Computed values

With DFT-PBE, we obtain for orthorhombic Sr2Si (Pnma) a theoretical density of 3.36 g/cm^3, an E_hull (compound itself excluded from the hull) of -17 meV atom⁻¹ and a cohesive energy Ec of 2.97 eV atom⁻¹. Calculations on BiO₂ (#13) with r²SCAN+D4 yield a theoretical density of 9.28 g/cm^3 and an E_hull (compound itself excluded from the hull) of 33 meV atom⁻¹. Calculations on YRu4Sn6 (I-42m) with DFT-r2SCAN yield a theoretical density of 8.66 g/cm^3, an E_hull (compound itself excluded from the hull) of -48 meV atom⁻¹, a cohesive energy Ec of 4.77 eV atom⁻¹ and a D(EF) of 0.63 per eV per atom. Calculations on Cs2AgBiBr6 (Fm-3m) with r²SCAN+rVV10 yield a theoretical density of 4.97 g/cm^3, an E_hull (compound itself excluded from the hull) of -5 meV atom⁻¹ and a cohesive energy Ec of 2.92 eV atom⁻¹. With r²SCAN+D4, we obtain for SiICl2 (C2/m) a theoretical density of 2.64 g/cm^3 and an E_hull (compound itself excluded from the hull) of 39 meV atom⁻¹. With DFT-PBE, we obtain for CoVB₈ (#10) a theoretical density of 4.36 g/cm^3, an E_hull (compound itself excluded from the hull) of 88 meV atom⁻¹, a cohesive energy Ec of 6.26 eV atom⁻¹ and a D(EF) of 0.29 per eV per atom. Calculations on CoAsTe (#31) with DFT-PBE yield a theoretical density of 7.73 g/cm^3, an E_hull (compound itself excluded from the hull) of 15 meV atom⁻¹, a cohesive energy Ec of 3.71 eV atom⁻¹ and a D(EF) of 0.26 per eV per atom. With DFT-r2SCAN, we obtain for Ba2MgS2F2 (I-4m2) a theoretical density of 4.19 g/cm^3, an E_hull (compound itself excluded from the hull) of 199 meV atom⁻¹ and a cohesive energy Ec of 4.75 eV atom⁻¹. Calculations on Ni₃La₄O₁₂ (#148) (spin-paired calculation) with r²SCAN+U yield a theoretical density of 7.12 g/cm^3. With DFT-r2SCAN, we obtain for lorandite (TlAsS₂) a theoretical density of 5.26 g/cm^3, an E_hull (compound itself excluded from the hull) of -18 meV atom⁻¹ and a cohesive energy Ec of 3.05 eV atom⁻¹. Experiment gives it a density of 5.53 g/cm³ (lorandite). Calculations on KCdBr3 (R3c) with DFT-r2SCAN yield a theoretical density of 4.07 g/cm^3, an E_hull (compound itself excluded from the hull) of 40 meV atom⁻¹ and a cohesive energy Ec of 2.59 eV atom⁻¹. With DFT-r2SCAN, we obtain for TiMgF₆ (#148) (spin-paired calculation) a theoretical density of 2.92 g/cm^3 and a cohesive energy Ec of 5.22 eV atom⁻¹.